{"compound": "In-Ga-O in the amorphous phase (In:Ga at. ratio 1:5)", "system": "O atom (bonded to 1 In and 2 Ga; 3.78 Å from the defect) at interstitial H (charge +1; as a hydroxyl; nearest metals Ga at 2.5 Å, In at 2.6 Å, Ga at 2.6 Å, In at 2.6 Å and Ga at 2.7 Å)", "method": "LAK on r2SCAN geometries", "remark": "such values missed their lab check; a learned potential made the glass", "¹⁷O quadrupole coupling constant (C_Q) [MHz]": 5.42}
{"compound": "Ga-Zn-O in the amorphous phase (Ga:Zn at. ratio 5:1)", "system": "O atom (bonded to 3 Ga; 1.75 Å from the defect) at an O vacancy with one H 3.9 Å away (charge +1; as H on metal; the missing O was bonded to 3 Ga; the metals nearest to the vacant site are Ga at 1.8 Å, Ga at 2.1 Å, Ga at 2.4 Å, Ga at 2.9 Å and Ga at 3.2 Å)", "method": "LAK on r2SCAN geometries", "remark": "such values missed their lab check; a learned potential made the glass", "¹⁷O quadrupole coupling constant (C_Q) [MHz]": 4.93}
{"compound": "In-Zn-O in the amorphous phase (In:Zn at. ratio 5:1)", "system": "In atom (bonded to 5 O; to 6 O without the defect; 2.56 Å from the defect) at an O vacancy (charge +2; the missing O was bonded to 4 In; nearest metals In at 2.4 Å, In at 2.4 Å, In at 2.6 Å, In at 2.7 Å and In at 3.6 Å)", "method": "DFT-r2SCAN", "remark": "not checked against measurements; a learned potential made the glass; without the cell's charged background, about 0.2 eV higher per unit of positive charge; with the core hole its sign may differ", "In 1s binding energy shift in the initial-state approximation, relative to the In mean in the pristine film [eV]": -0.44, "initial-state ΔBE(In 1s) vs. the same atom without the defect [eV]": -0.04}
{"compound": "regular O atom (as a self-trapping site) near the interface of amorphous Al2O3 on amorphous InGaZn4O7", "system": "distance to interface 1 = 3.0 Å, in a-Al2O3, Al coordination number 2", "method": "DFT-HSE06", "remark": "one site in one model; the glass itself may hold the carrier; this method missed its lab check", "(+1/0) charge transition level above the a-InGaZn4O7 VBM [eV]": 0.10, "depth of the (+1/0) defect level below the conduction band edge of amorphous InGaZn4O7 [eV]": 2.37, "(+1/0) charge transition level above the a-Al2O3 VBM [eV]": 0.12, "depth of the (+1/0) defect level below the conduction band edge of amorphous Al2O3 [eV]": 5.32}
{"compound": "polar orthorhombic HfO2 (Pca2₁) with N on 3.12% of anion sites, charge-compensated by vacancies on 1.56% of O sites", "system": "(111) film, in-plane strain +2% (biaxial), Hf32O61N2 cell, uniform P → −P with polar and spacer layers swapped", "method": "r2SCAN+rVV10", "remark": "another path to the same state is lower", "VTS per cation [Å3]": 35.39, "calculated band gap (at the transition state) [eV]": 3.56}
{"compound": "zinc-blende Si0.5Ge0.5", "space_group": "F-43m, No. 216", "system": "fluorine–oxygen complex (F_i–O_i), an ordered alloy, charge +1, Cs symmetry, atom: the defect's O, with 1 Si and 1 Ge as neighbours", "method": "DFT-r2SCAN", "angle at the oxygen atom between its bonds to Si and Ge [deg]": 123}
{"compound": "perovskite BaTiO3:Nd,Al (4 Nd_Ba + 4 Al_Ti per 8 f.u.)", "system": "single SQS, fully relaxed, space group Cc, pseudocubic a ≤ b ≤ c", "method": "DFT (LDA)", "remark": "the same calculation in PBEsol on the r2SCAN+rVV10 structure missed its lab check", "ion-clamped dielectric constant in the a direction": 5.50, "bb component of the electronic dielectric tensor": 5.50, "optical-frequency dielectric constant for E ∥ c": 5.42}
{"compound": "vitreous GeSe2", "system": "reaction Ge-Se + HF → Ge-F + H-Se of one molecule with one Ge-Se bond, attack on the Ge of an GeSe2 unit at one 2.44 Å bond chosen for a low saddle point, leaving Se shared by 2 Ge with a bridging angle of 94°", "method": "PBE0-D3(BJ) on r2SCAN+rVV10 geometries", "remark": "barely checked against measurements; a learned potential made the glass; probably about 0.2 eV too low, to judge by coupled cluster on molecules; the attacked bond doesn't fully break", "reaction barrier measured from the free molecule and the empty glass [eV]": 0.57, "E_act with respect to the molecule's most favorable state next to the bond [eV]": 0.94}
{"compound": "hafnon (hafnium silicate)", "system": "boron–vacancy complex (B_Si–V_O), charge +2, spin 1/2, about Cs symmetry, nucleus: Hf with 8 O at 2.10 to 2.26 Å, 4.15 Å from the atom with the most spin, mean of 2 alike", "method": "PBEsol on HSE06 geometries", "remark": "the isotropic part lacks core polarization", "isotropic hyperfine coupling constant of ¹⁷⁷Hf [MHz]": -1.97, "¹⁷⁷Hf anisotropic hyperfine parameter b (A∥ = a + 2b) [MHz]": 0.12}
{"compound": "pristine tantalum (110) substrate", "system": "surface Ta atom (bonded to 10 Ta, and to F of the adsorbate; 0.1 Å above the adsorbate-free surface's top heavy atom; one of 2 alike) beside reacted HF (split into F (on Ta) and H (on Ta)), adsorbed at a surface density of 0.81 × 10¹⁴ per cm²", "method": "r2SCAN ΔSCF on r2SCAN+rVV10 geometries", "remark": "its lab check passed, but had no case like this; other products may be lower", "Ta 4f7/2 BE (vs. EF, one-point calibration to experiment) [eV]": 22.22, "EB(Ta 4f7/2) − EB(substrate Ta 4f7/2) [eV]": 0.66, "initial-state Ta 4f7/2 chemical shift referenced to the substrate signal [eV]": 0.80, "final-state (screening) contribution to the Ta 4f7/2 binding energy shift from the substrate line [eV]": -0.14}
{"compound": "gas-phase ligand exchange between MoH3Cl2 and AlH3 to form MoH4Cl and AlH2Cl", "method": "PBE0-D3(BJ)//ωB97X-D3(BJ)", "remark": "not checked against measurements", "ΔH_rxn at 298 K [kJ/mol]": -7.7}
{"compound": "bixbyite scandium oxide", "system": "rhodium-for-scandium substitution (Rh_Sc), Wyckoff 8a site with 6 O neighbours, mean distance 2.12 Å, chemical potentials set to the elemental phases", "method": "rev-vdW-DF2 with HSE06 band edges", "remark": "not checked against measurements", "defect formation energy at mid-gap [eV]": 7.61, "stable charge state q at midgap EF [e]": 0.00}
{"compound": "amorphous In-Ga-Zn oxide (In:Ga:Zn = 1:1:4)", "system": "O atom (bonded to 1 In, 1 Ga and 2 Zn; 3.21 Å from the defect) at an O vacancy (charge 0; the missing O was bonded to 1 Ga and 2 Zn; nearest metals Ga at 1.5 Å, Zn at 1.7 Å, Zn at 2.2 Å, Zn at 3.1 Å and Zn at 3.2 Å)", "method": "DFT-r2SCAN", "remark": "such values missed their lab check; a learned potential made the glass", "¹⁷O quadrupole coupling constant (C_Q) [MHz]": -2.05, "quadrupolar asymmetry parameter ηQ": 0.82}
{"compound": "AlN(10-10) surface with each top-layer Al capped by one OH and each top-layer N by one H", "system": "band of the bend of NH bonded to three Al (mixed with the bend of OH bonded to Al and Mo; the 2nd highest in wavenumber of 3 such; 2 modes per cell) at the reacting site after the step O-H* + MoO2Cl2 → O-MoO2Cl* + HCl, in-plane cell area of 0.9 nm²", "method": "r2SCAN+rVV10", "remark": "not checked against measurements; the product may have lower forms", "IR intensity per cell from the dynamic dipole normal to the surface [km/mol]": 230}
{"compound": "the reaction IrO(Cp)* → IrO* + (Cp)* on Ir(100)", "method": "harmonic transition-state theory on rev-vdW-DF2", "remark": "this method missed its lab check on barriers", "common logarithm of the rate constant of the back reaction in s⁻¹ per site, at 300 °C and unit coverages": -1.4}
{"compound": "gaseous Cr(C6H6)(CO)3⁺", "system": "doublet, cation of: (benzene)tricarbonylchromium", "method": "ωB97X-D3(BJ)", "shortest central atom–ligand distance d(Cr–C) [angstrom]": 1.920, "maximum centre-to-ligand Cr–C distance [angstrom]": 2.289, "smallest C–Cr–C bond angle [deg]": 85, "∠(C–Cr–C)_max [deg]": 97, "smallest C-Cr-C6H6 angle [degrees]": 123, "largest C-Cr-C6H6 angle [degrees]": 127}
{"compound": "gas-phase dissociation MnCp(CO)2(N2)⁺ → Mn(CO)2(N2) + Cp⁺", "method": "ωB97M-V//ωB97X-D3(BJ)", "remark": "not checked against measurements; the double hybrid and the other functionals disagree", "E_diss at 0 K [eV]": 5.67}
{"compound": "pristine ruthenium (0001) substrate", "system": "C atom (bonded to H, O and 2 C; C-O 1.42 Å, C-C 1.52 Å) of intact adsorbed Hf(OiPr)4, adsorbed at a surface density of 0.63 × 10¹⁴ per cm²", "method": "r2SCAN+rVV10", "d(C–H) [angstrom]": 1.10, "height h above the top non-H atom of the adsorbate-free slab [angstrom]": 4.3}
{"compound": "monoclinic hafnium oxide", "space_group": "P21/c, No. 14", "system": "aluminum–vacancy complex (Al_Hf–V_O), at the O site with 3 Hf neighbors (average distance 2.08 Å), spin moment 1 μB in the +2 charge state and 0 μB in the +1 charge state, with the +1 charge state in a metastable structure", "method": "DD-r2SCAN", "remark": "from an extrapolated curve; such barriers missed their lab check, and real ones can be far lower", "ΔEb for e⁻ capture (Marcus), initial charge state +2 [eV]": 2.37}
{"compound": "the gas-phase dissociative ionization e⁻ + VH(vinyl)3 → V(vinyl)3⁺ (rearranged) + H + 2 e⁻", "method": "B2GP-PLYP-D3(BJ)//ωB97X-D3(BJ)", "remark": "not checked against measurements", "minimum energy thermochemically required for the reaction at 0 K [eV]": 8.25}
{"compound": "SiO2(101) (α-cristobalite, 4.9 single silanols/nm²)", "system": "band of the antisymmetric Mo-Cl stretch of Cl bonded to Mo (the higher in wavenumber of 2 such; one mode per cell) at the reacting site before the step O-MoCl4* + AlEt3 → O-MoEtCl3* + AlEt2Cl (earlier: MoCl5 binds at O-H and loses Cl as HCl), in-plane cell area of 1.6 nm²", "method": "r2SCAN+rVV10", "⟨d⟩ of the stretching bonds [angstrom]": 2.246, "longitudinal interatomic force constant (Cartesian IFC) of the bond [eV/Å²]": 14.7}
{"compound": "HfO2/SiO2 gate stack on Si(001)", "system": "Hf atom (bonded to 5 O at 1.91 to 2.17 Å; 2.5 Å from the defect's centre; at the SiO2/HfO2 interface nearest the channel's upper face) at an O vacancy (charge 0; 0.9 Å into the amorphous SiO2 from the SiO2/HfO2 interface nearest the channel's upper face) in a stack", "method": "r2SCAN ΔSCF on HSE06 geometries", "remark": "atoms' shifts narrowly missed their lab check; one small model of the interface; includes a wider rearrangement of the stack; its carriers may lie in a trap of the stack's own; atoms move off their sites; a lower structure may be missing; without the defect, a final state kept from drawing electrons into an empty level; a final state kept from drawing electrons into an empty level; the frozen core made Hf's shifts 21% too large in test molecules", "ΔEB(Hf 4f) relative to the same atom in the defect-free system [eV]": 0.18}
{"compound": "antipolar orthorhombic (Pbca) Hf0.75Zr0.25O2 with Si on 6.25% of the cation sites", "system": "stress-free, one quasi-random Hf23Zr7Si2O64 cell", "method": "HSE06 on r2SCAN+rVV10 geometries", "remark": "not checked against measurements", "energy relative to the polar o-phase (Pca2_1) [meV per formula unit]": 23.1}
{"compound": "SiH3CH3 adsorbate on the Si-terminated (011) surface of PtSi (axis setting b < a < c) precovered with 17.7 Pt atoms per nm²", "system": "in-plane cell area 1.58 nm²", "method": "rev-vdW-DF2", "remark": "an adsorbed state may be short-lived; it may split as it lands", "net Bader charge of the adsorbate [e]": 0.08, "adsorption-induced work function shift Δφ [eV]": -0.33, "highest harmonic wavenumber of the adsorbate [1/cm]": 3023}